First-principles data

When N on O's site near the interface of amorphous HfO2 on amorphous InGaZn4O7 (1.9 Å into the amorphous InGaZn4O7 from interface 2, at a site bonded to 1 Ga + 1 In + 2 Zn) is calculated with TASK (remark: one site in one model; the glass itself may hold the carrier; a nearby site is lower; a lower state of another sort isn't counted; includes a wider rearrangement of the stack; not converged with the cell's size; the same calculation in HSE06 missed its lab check), the Et − Ev (+5/-1), a-InGaZn4O7 is 0.76 eV.